Calculated properties

r²SCAN+rVV10 with HSE06 band edges run on cubic RuAl(100) contact to tetragonal Si3Ge(110) [diamond structure (100)] (remark: this method failed a lab check: a barrier's change between two metals on one substrate) finished: n-type barrier height = 0.39 eV, p-type barrier height = 0.44 eV
r²SCAN+rVV10 with HSE06 band edges run on tetragonal TaBO4(100)/tetragonal InGaP2(100) [zincblende (110)] finished: hole barrier from TaBO4 into InGaP2 = -3.14 eV, electron barrier from InGaP2 into TaBO4 = 0.37 eV
r²SCAN+rVV10 with HSE06 band edges run on 1L ZrS3 contacted by TiS2 (remark: this method failed a lab check: a barrier's change between two contacts, against spectra) finished: n-type barrier height = 1.151 eV, p-type barrier height = 0.873 eV
r2SCAN meta-GGA run on Ba/InGaAs2(001) interface finished: specific interfacial energy = -2.10 J/m²
r2SCAN meta-GGA run on crystalline W3Mg on amorphous ZrO2 (remark: a learned potential made the glass) finished: electrode work function (WF) after interface cleavage = 4.453 eV, unrelaxed work of separation = 3.156 J/m²
HSE06 hybrid DFT run on Se in place of Ge at the interface of TiGe2(010) on Ge(001), 1.24×10¹⁴ per cm² (remark: the contact is strongly strained; an idealized interface; the same calculation in r2SCAN failed its lab check) finished: energy change on moving the impurity from the main interface site to a substitutional site in the germanium interior = 2.76 eV, solute energy relative to the main interface site (Ge site, third atomic layer on the Ge side) = 1.56 eV, energy change on moving the impurity from the main interface site to the Ge site in the first atomic layer of TiGe2 = 0.00 eV, relative energy (Ge site in bulk-like TiGe2 vs. main interface site) = 0.92 eV
r²SCAN with HSE06 band edges run on Zr3Ir on amorphous HfO2 (remark: a learned potential made the glass; doubtful) finished: p-type barrier height = 4.353 eV
r²SCAN+rVV10 with HSE06 band edges run on Pnnm In4Se3(010) on F-43m InP(110) finished: hole barrier from In4Se3 into InP = 0.51 eV, electron barrier from InP into In4Se3 = -0.25 eV
r²SCAN+rVV10 run on cubic GaAs(110) deposited on tetragonal InGaP2(100) [zincblende (110)], lattice match 3 finished: W_sep = 1.03 J/m², minimum atom–atom separation across the interface = 2.34 Å, potential energy step across the interfacial dipole layer = -0.19 eV
r²SCAN+rVV10 run on cubic AuZn(100) deposited on rhombohedral AlF3(01-12) finished: closest atomic contact across the interface = 2.04 Å, dipole potential step across the interface = -1.45 eV
r2SCAN meta-GGA run on WB2 on AlGaAs2(110) finished: specific interfacial energy = 2.07 J/m²
r²SCAN with hybrid band edges run on a-Hf0.8Dy0.2O1.9/4H-SiC gate stack (remark: a learned potential made the glass; this method failed a lab check: barrier for electrons; 4f levels left out) finished: conduction-band offset ΔE_c (Hf0.8Dy0.2O1.9 minus 4H-SiC) = 0.86 eV
r²SCAN with HSE06 band edges run on Nb3Au/Ge(110) interface (remark: this method failed its lab check) finished: n-type barrier height = 0.56 eV, p-type barrier height = 0.09 eV
r²SCAN with HSE06 band edges run on Al/H-terminated diamond(111) interface (remark: this method failed its lab check) finished: n-type barrier height = 4.81 eV, p-type barrier height = 0.49 eV
r²SCAN+rVV10 run on Zn(0001)/C-terminated WC(0001) (tungsten carbide structure) interface finished: W_sep = 2.72 J/m², adhesion energy W_ad (capped at twice the metal's surface energy) = 1.15 J/m², contact angle = 0 deg, interface spacing = 1.71 Å
r²SCAN with hybrid band edges run on a-Ta2O5/1L MoSe2 gate stack (remark: a learned potential made the glass; this method failed its lab check) finished: conduction-band offset ΔE_c (Ta2O5 minus MoSe2) = 0.66 eV, valence-band offset ΔE_v (barrier for holes from MoSe2 into Ta2O5) = 3.221 eV